First-principles data

the aqueous oxidation of the Ge-H bond of GeH(GeH3)2-H (a cluster model of germanium) by peracetic acid with HF, 3 further explicit waters, etchant at 1 mol/L, its parts already together, one-step oxidation | LC-ωPBE-D3(BJ)/SMD//B3LYP-D4 (remark: this method missed its lab check) | G_rel of the reactant complex (RC) at 25 °C, with the infinitely separated reactants set to zero: 15.6 kJ/mol | Gibbs free energy of the transition state (Ge–O and H–O formation, Ge–H and O–O cleavage) relative to the separated reactants at 25 °C: 139.0 kJ/mol | ΔG_PC relative to isolated reactants (T = 25 °C): -348.6 kJ/mol
a free-standing (011) film of 8 cation layers cut from polar orthorhombic (Pca21) HfO2, polar axis c, at -3% biaxial strain, with 1 × (OH⁻ added on the positive face and H⁺ added on the negative face) per 35 Å² cell | PBEsol on r2SCAN+rVV10 geometries (remark: not checked against measurements; it may have no barrier to the lower form; sensitive to the arrangement of H; only metastable) | vacuum level (VL) offset of the +P face with respect to the −P face: 0.57 eV
gaseous SiOF(OH), name: fluoro(hydroxo)oxosilicon | ωB97M-V//ωB97X-D3(BJ) | Si 3s weight in the excess-electron MO of the relaxed anion: 30 % | Si 3p weight in the excess-electron MO of the relaxed anion: 25 % | O 2p weight in the excess-electron MO of the relaxed anion: 24 % | F 2p weight in the excess-electron MO of the relaxed anion: 5 % | excess-electron MO fraction outside the free atoms' occupied AO shells (optimized anion): 13 % | root-mean-square radius of the excess electron's orbital at the optimized anion geometry: 1.8 Å
bare Si(100), with buckled dimers (p(2×2)) versus amorphous Si2N2O with 1.7 NH2, 3.4 OH and 3.4 NH per nm², initial uptake of SiH4 with no inhibitor, 10 Pa precursor partial pressure | transition-state theory on optB88-vdW//r2SCAN+rVV10 (no better than guessing on published processes) (remark: r2SCAN+rVV10 missed its lab check on sticking probabilities; first steps on ideal surfaces, not a film's selectivity; one patch of a glass that a learned potential made; the limits are for a further step that takes 1 s or no time; the slab has a lower form; this approach missed its lab check on selectivity) | lower limit on log10 of the uptake rate on the bare Si surface normalized to that on Si₂N₂O at 600 °C: 5.1 | upper limit of the log10 uptake rate ratio, bare Si vs. Si₂N₂O, at 600 °C: 6.2
amorphous SiO2 with 4.1 OH per nm², etch step (*O)2SiF2 + PF5(g) → (*O)SiF3 + *OPF4 (PF5 breaking the Si-O back bond; once the site has reacted with 1 HF), at the Si that starts bonded to F at 1.57, F at 1.58, O at 1.59 and O at 1.61 Å, whose 1.59 Å bond breaks, 1.45 nm² cell | rev-vdW-DF2//r2SCAN+rVV10 (remark: not checked against measurements; one patch of a glass that a learned potential made; one site of one small amorphous model; the surface is metastable, as it has a lower form) | energy of adsorption before reaction (negative = favourable): -0.44 eV | product energy relative to the separated reactants: -0.52 eV
the reaction MoCl4(g) + Si3H8(g) → MoSi2(s) + SiCl4(g) + 4 H2(g) | r2SCAN+rVV10//rev-vdW-DF2 (remark: this method missed its lab check, putting depositions too far uphill) | reaction energy (electronic): -4.52 eV | Gibbs reaction energy at 200 °C, all gases at 1 bar each: -5.70 eV | Gibbs reaction energy at 300 °C, all gases at 1 bar each: -5.92 eV | Gibbs reaction energy at 400 °C, all gases at 1 bar each: -6.14 eV
amorphous InGaZnO₄ (a-InGaZnO₄), H atom (neighbours Zn at 1.71 Å (which has 4 O), Zn at 1.80 Å (4 O); nearest O at 2.58 and 2.69 Å) at an O vacancy holding two H (charge 0; as two H on metals; the missing O was bonded to 2 In, 1 Ga and 1 Zn; nearest metals Ga at 2.1 Å, In at 2.2 Å, Zn at 2.3 Å, In at 2.5 Å and Zn at 3.2 Å) | r²SCAN (remark: such values missed their lab check, which had only other elements; a learned potential made the glass; the sign means little, as η is near 1) | ²H C_Q: -0.031 MHz | quadrupolar asymmetry parameter η_Q: 0.98
slab model of the orthorhombic Pca21 Hf₀.₅Zr₀.₅O₂ (111) surface (free-standing, 5 cation layers), polar direction c, Hf/Zr/Hf/Zr plane sequence, per 45 Å² cell the positive face gains 1 F⁻ and the negative face an equal number of H⁺ | r2SCAN+rVV10 (remark: not checked against measurements) | cation interlayer relaxation Δd_1,2 vs. bulk (counted from the P+ surface): 0.2 % | cation interlayer relaxation Δd_2,3 vs. bulk (counted from the P+ surface): -0.2 % | cation interlayer relaxation Δd_3,4 vs. bulk (counted from the P+ surface): 0.1 % | cation interlayer relaxation Δd_4,5 vs. bulk (counted from the P+ surface): -0.4 %
amorphous oxide with a metal composition of In:Ga:Zn = 4:1:1, O atom (bonded to 2 In, 1 Ga and 1 Zn; 2.79 Å from the defect) at an O vacancy (charge 0; the missing O was bonded to 3 In and 1 Ga; nearest metals Ga at 1.5 Å, In at 1.8 Å, In at 2.3 Å, In at 2.8 Å and In at 3.8 Å) | HSE06 on r2SCAN geometries (remark: such values missed their lab check; a learned potential made the glass; the sign means little, as η is near 1) | oxygen-17 quadrupolar coupling C_Q: 2.44 MHz
clean TiN (100) facet, reaction Ru(dmbd)(CO)3 → Ru(dmbd)(CO)2* + CO* (Ru(dmbd)(CO)3 = tricarbonyl(2,3-dimethylbutadiene)ruthenium) at a full inhibitor layer of acetylacetone (enol) (bound by Hacac → C5H7O2* + ½ H2; 3.4 per nm²), less one molecule per cell,, 1.78 nm² supercell, gas pressure 10 Pa | transition-state theory on r2SCAN+rVV10 (remark: not checked against measurements; with estimated vibrations) | log10 of the reverse rate constant in s⁻¹ at 250 °C: 4.6
t-ZrO₂ (space group P42/nmc) co-doped with 3.12% Gd and 3.12% Ga on cation sites plus 1.56% compensating V_O per O site, unstressed, disorder represented by a single Zr₃₀GdGaO₆₃ quasirandom cell | GGA-PBEsol (remark: not checked against measurements) | min(a_pc, b_pc, c_pc): 5.076 Å | middle pseudocubic lattice parameter: 5.080 Å | long-axis lattice parameter of the pseudocubic cell: 5.169 Å
Ge(100)-(2×1):Cl with one Cl on each dimer atom, etch step (*Ge)GeCl3 + H(g) → *Ge• + GeHCl3(g) (H• breaking the last Ge-Ge back bond; once the site has reacted with 2 Cl2), simulation cell with a 1.28 nm² cross-section parallel to the surface | rev-vdW-DF2//r2SCAN+rVV10 (remark: r2SCAN+rVV10 missed its lab check on barriers; includes the strain of a crowded layer; semilocal DFT tends to lower or remove radicals' barriers) | activation barrier relative to the adsorbed state: 0.16 eV | relative energy of the transition state, with the separated reactants as zero: 0.10 eV | barrier for the reverse step, starting from the adsorbed products: 3.27 eV | maximum energy climb along the path through desorption, from any state to a later one: 0.31 eV
parallel bilayer of HfS2 on H-MoTe2 in AbA CaB stacking, stacking order: bottom → top, anions: uppercase, in-plane lattices: strained to match | rev-vdW-DF2 (remark: not checked against measurements; rough, as the gap is nearly or fully closed; sensitive to the choice of valence shells) | energy with respect to AbA BcA stacking: 32.43 meV per unit cell | interlayer separation measured between the facing planes of atoms: 3.318 Å
amorphous oxide with a metal composition of In:Ga:Zn = 4:2:3, In atom (bonded to 5 O; 3.66 Å from the defect) at interstitial H (charge +1; as a hydroxyl; nearest metals Ga at 2.4 Å, In at 2.7 Å, Ga at 2.8 Å, In at 2.8 Å and In at 2.8 Å) | r²SCAN (remark: not checked against measurements; a learned potential made the glass; without the cell's charged background, about 0.2 eV higher per unit of positive charge; with the core hole its sign may differ) | In 1s binding energy shift in the initial-state approximation, relative to the In mean in the pristine film: -0.04 eV | initial-state In 1s core-level shift (CLS) from the same atom's binding energy in the pristine structure: 0.05 eV
surface-bound cyclo[CH(SiI₃)CHCHCHCH] on Si-terminated TiSi₂(111) in the C54 structure | detailed balance with unit sticking on r2SCAN+rVV10//rev-vdW-DF2 (remark: the same calculation in rev-vdW-DF2 missed its lab check on binding energies) | lg(k_des/s⁻¹) at T = 200 °C: 9.9 | lg(k_des/s⁻¹) at T = 300 °C: 11.6 | lg(k_des/s⁻¹) at T = 400 °C: 12.8
tantalum cobalt boride TaCoB₂ (space group Pnma), r²SCAN geometry, b < a < c setting | GGA-PBEsol | areal ballistic conductance for transport normal to the (111) plane: 0.284 ×10¹⁵ S/m²
I⁻ formation from gaseous GaBrI by electron-induced ion-pair dissociation, leaving GaBr⁺ | B2GP-PLYP-D3(BJ)//ωB97X-D3(BJ) (remark: not checked against measurements) | thermochemical reaction threshold ΔE(0 K): 7.62 eV
a-In-Zn-O (cation ratio In:Zn = 1:3), O atom (bonded to 4 Zn; 2.65 Å from the defect) at interstitial H (charge +1; as a hydroxyl; nearest metals Zn at 2.3 Å, Zn at 2.4 Å, Zn at 2.4 Å, Zn at 2.6 Å and Zn at 2.6 Å) | r²SCAN (remark: such values missed their lab check; a learned potential made the glass) | oxygen-17 quadrupolar coupling C_Q: 3.89 MHz | quadrupolar asymmetry parameter η_Q: 0.48
CoCp adsorbed on Si-terminated CoSi2(111) precovered with 2.0 Co(Cp) per nm², 1.49 nm² cell | RPBE//rev-vdW-DF2 (remark: the same calculation in rev-vdW-DF2 missed its lab check on clean surfaces; the clean surface's cell may differ in width) | ΔE_ads relative to the clean surface (positive = weaker adsorption): 0.79 eV
a-SiOC (9 at.% C, H-free, Si₄₂C₁₀O₆₄ supercell), one H2O molecule | PBE0-D3(BJ) on r2SCAN+rVV10 geometries (remark: not checked against measurements; the glass is a bond-switching model; for the intact gas, which may also react with the glass; in some cells the gas only turns or shifts at the saddle, or the top is approximate, as no saddle converged) | 5-cell median of the bottleneck energy on the easiest permeation path through the glass, relative to the permeant in vacuum: 0.02 eV | median diffusion activation energy E_D (5 cells, maximum along the most favourable pathway through the glass, measured from the most stable site): 0.77 eV
gas-phase reaction Mo(NEtMe)4 → MoH(NEtMe)3 + MeN=CHMe | transition-state theory on r2SCAN-D4//PBE0-D3(BJ) (remark: not checked against measurements; the saddle lies below the separated products; a ground state's spin is unsure; the products need a change of spin) | log10[k∞(200 °C)/s⁻¹]: 3.8 | log10[k∞(300 °C)/s⁻¹]: 5.5 | log10[k∞(400 °C)/s⁻¹]: 6.6
wurtzite-type AlN with zinc substituted on 16.7% and titanium on 16.7% of the cation sites, (0001) film, -2% epitaxial strain, one Al₃₂Zn₈Ti₈N₄₈ SQS supercell | r2SCAN+rVV10 (remark: not checked against measurements) | cell length a: 3.100 Å | lattice constant c: 5.108 Å
bcc W(110) with one adsorbed Ru atom per cell, 114 Å² surface cell | r2SCAN + Boltzmann transport (remark: this method missed its lab check) | non-specularity 1 − p of electron scattering (0 if specular): 0.295 | surface-scattering contribution to the resistivity–thickness product per surface, thick-film limit, averaged over current directions: 4.29 μΩ cm nm | (ρ − ρ_bulk)·d per surface of a thick film, current parallel to [001]: 5.16 μΩ cm nm | (ρ − ρ_bulk)·d per surface of a thick film, current parallel to [11̄0]: 3.42 μΩ cm nm | σ_d (diffuse scattering, per defect): 28.9 Å² | defect-induced increase in the resistivity-thickness product, scaled to a defect density of 1 nm⁻²: 4.20 μΩ cm nm
cluster of 5 Ag atoms on Mo(110), most stable three-dimensional or standing geometry | r2SCAN+rVV10 | minimum Ag–Ag distance within the cluster: 2.68 Å | d_min to surface Mo: 2.70 Å | Bader charge transfer from the cluster to the support (positive when the cluster loses electrons): -0.89 e | sum of the Hirshfeld spin moments of the cluster atoms: 0.0 μ_B | cluster/support interaction energy with the isolated cluster kept at its adsorbed geometry (positive for attraction): 9.02 eV
Hf₀.₅Zr₀.₅O₂ (polar orthorhombic, No. 29) doped with Al and Ta on 6.25% and 6.25% of the cation sites respectively, stress-free, one Hf₁₄Zr₁₄Al₂Ta₂O₆₄ SQS, homogeneous ferroelectric reversal, oxygen shifting across the cation planes via the Pbcm phase | GGA-PBEsol (remark: the same calculation in r2SCAN+rVV10 missed its lab check; real films switch at far lower fields) | ideal coercive field from the steepest point of the switching energy profile, forward: 15.0 MV/cm | intrinsic coercive field from max. dE/dP along the path, backward switching: 15.3 MV/cm
clean NiSi(010) slab (Miller indices referred to the Pnma cell with b shortest), O atom (bonded to H and C, and to Si of the surface) of intact adsorbed MeOH, 0.89 nm⁻² coverage | RPBE ΔSCF on r2SCAN+rVV10 geometries (remark: its lab check passed, but had no case like this; the thin slab distorts; the surface is metastable, as it has a lower form) | O 1s binding energy (referenced to the Fermi level, calibrated to one measured line): 534.02 eV
amorphous oxide with a metal composition of In:Ga:Zn = 2:2:1, O atom (bonded to 2 In and 2 Ga; to 2 In and 1 Ga without the defect; 3.34 Å from the defect) at interstitial H (charge -1; as a hydroxyl; nearest metals Ga at 2.7 Å, In at 2.7 Å, In at 2.8 Å, In at 2.9 Å and In at 3.1 Å) | HSE06 on r2SCAN geometries (remark: such values missed their lab check; a learned potential made the glass; metals trap two of the electrons, and in HSE06 such forms are almost never as stable as charge +1) | oxygen-17 quadrupolar coupling C_Q: 3.69 MHz
the gas-phase ion-pair formation e⁻ + Me-amd → CH3NC(CH3)N⁺ (rearranged) + CH3⁻ + e⁻, parent molecule: the neutral radical of the N,N'-dimethylacetamidinato ligand | r2SCAN-D4//ωB97X-D3(BJ) (remark: not checked against measurements) | thermochemical reaction threshold ΔE(0 K): 9.64 eV
NbBe3 (space group R-3m), r2SCAN structure | r2SCAN with spin–orbit coupling | areal ballistic conductance for transport normal to the (0001) plane: 0.335 ×10¹⁵ S/m² | areal ballistic conductance for transport normal to the (101̄0) plane: 0.417 ×10¹⁵ S/m² | areal ballistic conductance for transport normal to the (112̄0) plane: 0.413 ×10¹⁵ S/m² | areal ballistic conductance for transport normal to the (101̄1) plane: 0.414 ×10¹⁵ S/m²
β-Si₃N₄(0001) functionalized with NH₂ at 6.0/nm² and NH at 6.0/nm², band of the antisymmetric N-H stretch of NH2 bonded to Mo (one mode per cell) at the reacting site after the step N-MoCl4* + NH3 → N-MoCl3(NH2)* + HCl (earlier: MoCl5 binds at N-H and loses Cl as HCl; one surface proton had also moved), cell covering 1.5 square nanometres | r2SCAN+rVV10 (remark: such values missed their lab check in r2SCAN+rVV10; the product may have lower forms) | harmonic frequency: 3581 1/cm | anharmonic wavenumber estimated from a Morse potential: 3420 1/cm | harmonic wavenumber after deuteration (H → D): 2643 1/cm
alpha-Al, Ru on a lattice site (RuAl) | RPBE (remark: the same calculation in PBEsol missed its lab check) | isotropic elastic dipole (positive for lattice expansion): -4.9 eV
amorphous oxide with a metal composition of In:Ga:Zn = 1:4:1, O atom (bonded to 1 In and 2 Ga at 1.85 to 2.08 Å) (the higher in coupling of 2 such), pristine structure from quench run 2 | HSE06 on r2SCAN geometries (remark: such values missed their lab check; a learned potential made the glass) | oxygen-17 quadrupolar coupling C_Q: 6.87 MHz